{"compound": "tetragonal Zr5Ti4Ir4", "space_group": "I4/m", "system": "(101)-oriented surface, 7.9 Å thick", "method": "PBEsol", "work function φ [eV]": 3.69}
{"compound": "orthorhombic Sc2InN3", "space_group": "Pmmm", "system": "neutral nitrogen self-interstitial, 24-atom cell, chemical potentials of the pure elements", "method": "LDA", "remark": "doubtful: it includes the strain energy of another functional's geometry", "E_f [eV]": 2.35}
{"compound": "SrTe2", "space_group": "Pnma", "system": "neutral Te vacancy (7-fold site), 24-atom cell", "method": "HSE06", "remark": "doubtful: the cells may differ in a second way, such as a distortion that only some of them made, so their differences needn't come from the stated change", "calculated widest band gap in the vicinity of the Fermi level [eV]": 1.265, "calculated energy of the lowest unoccupied state relative to the highest occupied state [eV]": 1.265}
{"compound": "tetragonal BeAl2Te4", "space_group": "I-4", "method": "DSH", "calculated widest band gap in the vicinity of the Fermi level [eV]": 2.758, "calculated energy of the lowest unoccupied state relative to the highest occupied state [eV]": 2.758}
{"compound": "trigonal Li2CuAs", "space_group": "P-3m1", "system": "cadmium-for-lithium substitution, 1/36 substitution", "method": "HSE06", "ΔE_sub [eV]": 1.84}
{"compound": "cubic Sr2AlNbO6", "space_group": "Fm-3m", "system": "zirconium-for-niobium substitution, 1/4 substitution", "method": "r2SCAN", "remark": "doubtful", "calculated widest band gap in the vicinity of the Fermi level [eV]": 3.443, "calculated energy of the lowest unoccupied state relative to the highest occupied state [eV]": 0.000}
{"compound": "orthorhombic Na4TlI5", "space_group": "Immm", "system": "(010)-oriented surface, 13.2 Å thick", "method": "HSE06", "VBM depth below vacuum [eV]": 6.10}
{"compound": "monoclinic Zn3In2Ge3N8", "space_group": "Pm", "system": "arsenic-for-nitrogen substitution (site 2 of 8), 1/16 substitution", "method": "r2SCAN", "ΔE_sub [eV]": 1.55}
{"compound": "Ni3B", "space_group": "P1", "system": "Fe substituting for Ni (next to 3 B and 10 Ni), 1 in 24", "method": "PBEsol", "density of electronic states g(E) within roughly 0.4 eV on either side of the Fermi level [states/eV per atom]": 0.868, "spin polarization ratio near the Fermi energy [%]": -6.83, "M_tot per cell [μ_B]": 2.791, "max. atomic spin moment ms [μ_B]": 2.121}
{"compound": "tetragonal CsRb4Br5", "space_group": "I4/mmm", "system": "(110)-oriented surface, 13.9 Å thick", "method": "r²SCAN+D3(BJ)", "EA [eV]": 1.07}
{"compound": "trigonal Cd4Se3Te", "space_group": "P3m1", "system": "neutral cadmium self-interstitial, 48-atom supercell", "method": "DD-PBE0", "calculated widest band gap in the vicinity of the Fermi level [eV]": 0.464, "calculated energy of the lowest unoccupied state relative to the highest occupied state [eV]": 0.410}
{"compound": "hexagonal ScAgGe", "space_group": "P-6m2", "system": "(11-20)-oriented surface, 10.8 Å thick", "method": "PET-OMAD-S (machine-learned potential)", "surface energy σ [J/m2]": 1.36}
{"compound": "Ni2GeSi", "space_group": "Pmc21", "system": "(010) surface, 11.3 Å film", "method": "r2SCAN", "density of electronic states g(E) within roughly 0.2 eV on either side of the Fermi level [states/eV per atom]": 0.463}
{"compound": "tetragonal Zr2Sn", "space_group": "I4/mcm", "method": "PET-OMat-S (machine-learned potential)", "bulk modulus B [GPa]": 107}
{"compound": "Al2Se5", "space_group": "C2/m", "system": "sheet, 4 layers", "method": "r²SCAN+D3(BJ)", "calculated energy band gap [eV]": 1.61}
{"compound": "tetragonal EuOBr", "space_group": "P4/nmm", "method": "r2SCAN", "R at 589 nm [%]": 11.02, "index of refraction at 589 nm": 1.964, "k (589 nm)": 0.208, "index of refraction at 193 nm": 2.647, "k (193 nm)": 0.796}
{"compound": "tetragonal Ca2Rh", "space_group": "I4/mcm", "system": "(101)-oriented surface, 11.5 Å thick", "method": "PBEsol", "calculated energy band gap [eV]": 0.00}
{"compound": "monoclinic PtNi6Zn2", "space_group": "C2/m", "system": "(100)-oriented surface, 3.8 Å thick", "method": "r2SCAN", "net magnetization [μB/atom]": 0.55}
{"compound": "monoclinic CoPt2Ni3", "space_group": "Cm", "system": "(010)-oriented surface, 7.9 Å thick", "method": "r2SCAN", "work function φ [eV]": 4.66}
{"compound": "BaAuSn", "space_group": "P63/mmc", "system": "Pb substituting for Sn, 1 in 8", "method": "r2SCAN", "a-axis lattice constant [Å]": 4.735, "cell parameter along the c axis [Å]": 9.984, "⟨d⟩ from the doped site to its 3 NNs [Å]": 2.823, "atomic volume change ΔΩ/Ω0 [%]": 0.547}
{"compound": "chalcopyrite ZnSnAs2", "experiment": "band gap 0.67 eV", "method": "B3LYP", "calculated widest band gap in the vicinity of the Fermi level [eV]": 1.081, "calculated energy of the lowest unoccupied state relative to the highest occupied state [eV]": 1.081}
{"compound": "Ni6In2C", "space_group": "Fm-3m", "system": "(111) surface, 8.6 Å film", "method": "PBEsol", "work function φ [eV]": 4.89}
{"compound": "SrCuMnTe3", "space_group": "P21/m", "system": "(010) surface, 4.1 Å film", "method": "MACE-MPA-0 (machine-learned potential)", "surface energy σ [J/m2]": 0.18}
{"compound": "InGa4As4Sb", "space_group": "Imm2", "system": "(100) surface, 8.3 Å film", "method": "N12", "calculated direct band gap [eV]": 0.771}
{"compound": "YNi3Cu9", "space_group": "P-1", "system": "Mn substituting for Cu (next to 10 Cu, 3 Ni and 1 Y), 1 in 18", "method": "LDA", "density of electronic states g(E) within roughly 0.4 eV on either side of the Fermi level [states/eV per atom]": 0.544, "spin polarization ratio near the Fermi energy [%]": -7.77, "M_tot per cell [μ_B]": 3.929, "max. atomic spin moment ms [μ_B]": 3.393}
{"compound": "orthorhombic ZrZnInAl", "space_group": "Pmmm", "system": "lead-for-indium substitution, 1/8 substitution", "method": "HSE06", "ΔE_sub [eV]": 0.94}
{"compound": "orthorhombic RbKAuSb", "space_group": "Ama2", "system": "neutral rubidium-on-potassium antisite, 32-atom supercell", "method": "HSE06", "calculated widest band gap in the vicinity of the Fermi level [eV]": 1.598, "calculated energy of the lowest unoccupied state relative to the highest occupied state [eV]": 1.598}
{"compound": "tetragonal Rh4PtAl5", "space_group": "P4/mmm", "system": "neutral aluminum monovacancy (site 2 of 3), 40-atom cell, chemical potentials of the pure elements", "method": "rev-vdW-DF2", "remark": "doubtful: it includes the strain energy of another functional's geometry", "E_f [eV]": 1.67}
{"compound": "trigonal SrAu2AgZn2", "space_group": "P-3m1", "system": "(10-10)-oriented surface, 3.9 Å thick", "method": "r2SCAN", "remark": "doubtful", "work function φ [eV]": 4.39}
{"compound": "monoclinic La4CuO7", "space_group": "C2/m", "system": "barium-for-lanthanum substitution (8-fold site), 1/12 substitution", "method": "HSE06", "remark": "doubtful: the cell isn't fully relaxed", "ΔE_sub [eV]": 3.50}
{"compound": "SnH2F2", "space_group": "P21", "method": "DD-RSH-CAM", "calculated widest band gap in the vicinity of the Fermi level [eV]": 6.187, "calculated energy of the lowest unoccupied state relative to the highest occupied state [eV]": 6.187}
{"compound": "LiBaBO3", "space_group": "P21/c", "system": "Zn substituting for B, 25% Zn", "method": "DD-RSH-CAM", "remark": "doubtful", "calculated widest band gap in the vicinity of the Fermi level [eV]": 4.212}